Computed values

| Crystal | Space group | System | experiment | Functional | Result |
|---|---|---|---|---|---|
| beta-Bi2Ti4O11 | - | Ru on the Ti site (Ru_Ti) | - | the study of a defect (r²SCAN, against HSE06's band edges) | E_form (mid-gap Fermi level, growth conditions favoring the defect) 0.49 eV |
| LaOsGe3 | I4mm | (105) surface | - | PBEsol | surface energy σ 1.45 J m-2 |
| tetragonal YCo2B2 | I4/mmm, #139 | - | - | r2SCAN | bulk modulus K 155 GPa |
| rhombohedral Sr2NiZn | R3m, #160 | - | - | r²SCAN+rVV10 | heat of formation -0.13 eV/atom |
| triclinic BiMg24Al15N32 | P1, #1 | - | - | r²SCANh | heat of formation -1.05 eV/atom |
| cubic MgAg | Pm-3m, #221 | - | - | LDA | magnetic moment per atom 0.00 μB/atom |
| tetragonal HfRhCu2 | I4/mmm, #139 | - | - | r²SCAN+rVV10 | modulus of rigidity (G) 64 GPa; Young's modulus of elasticity 171 GPa |
| cubic Si(CN2)2 | Pn-3m, #224 | start: r²SCAN | - | GW (G0W0 from r²SCAN) | calculated band gap 6.99 eV |
| SrZn2O3 | Immm | - | - | r²SCAN+rVV10 | mass per unit volume 6.06 g/cm3; energy relative to the most stable decomposition products 24 meV/atom; atomization energy per atom 4.43 eV/atom |
| tetragonal ScInS3(001) slab | I41/amd, #141 | - | - | r²SCAN+rVV10 | ionization potential (semilocal DFT) 6.25 eV; electron affinity (semilocal DFT) 4.37 eV |
| monoclinic Ag2In2Te3Se | C2, #5 | Br interstitial (Br_i) | - | r²SCAN+rVV10, against HSE06's band edges | donor ionization energy ΔED from the conduction band edge 0.29 eV; acceptor ionization energy 0.66 eV; depth of the deepest CTL from the closest band edge 0.29 eV |
| NiAs-type ScTe | - | - | density 5.65 g/cm³ (hexagonal, 298 K) | r2SCAN | mass per unit volume 5.57 g/cm3; atomization energy per atom 4.48 eV/atom; DOS at EF 0.686 per eV per atom |
| tetragonal Hf3GeO8 | I-42m, #121 | Na interstitial (Na_i) | - | r²SCAN, against HSE06's band edges | donor ionization energy ΔED from the conduction band edge 1.55 eV; acceptor ionization energy 4.84 eV; depth of the deepest CTL from the closest band edge 1.55 eV |
| Sb4O4Se3 | Amm2 | - | - | r2SCAN | magnetic moment per atom 0.00 μB/atom |
| orthorhombic MoPd(001) slab | Pmma, #51 | - | - | r2SCAN | surface energy σ 2.11 J m-2 |
| Sc2RuZn3 | R-3m | (10-11) surface | - | r2SCAN | surface energy σ 1.59 J m-2 |